Calculated properties

Compound; Space group; System; Functional; Result
GdCo₃Si₂; Imma; -; DFT (r2SCAN); "shear modulus G 115 GPa; E 284 GPa"
Sr2RhO4; I41/acd; -; DFT (r2SCAN); "density 5.93 g cm⁻³; energy above the convex hull of competing phases -17 meV per atom; cohesive energy 5.13 eV per atom; DOS at EF 0.37 per eV per atom"
Ruddlesden-Popper Sr₃Hf₂O₇; Cmc2₁; -; DD-r2SCANH with spin-orbit coupling; DD-r2SCANH minimum direct gap minus fundamental gap 0.00 eV
CuCrSnS₄; Imma; -; DFT (r2SCAN); mean atomic volume 18.9 Å³/atom
La₃Mo₂O₁₀; P1; -; r2SCAN+U, with HSE06's ε∞; "highest optical phonon frequency for q → 0 including the nonanalytic term 856 cm⁻¹; largest principal refractive index 2.16"
CuCd2BS4; I-4; -; DFT (r2SCAN); "density 4.67 g cm⁻³; energy above the convex hull of competing phases 40 meV per atom; cohesive energy 3.59 eV per atom"
KHg₂Cl₅; P2₁/m; -; r2SCAN+rVV10; net spin moment 0.00 μ_B/atom
Ba₂CdTe₃; Pnma; temperature: 600; Boltzmann equation in r2SCAN+rVV10; average phonon linewidth-to-frequency ratio at 600 K from the Boltzmann transport equation with r2SCAN 5.02 %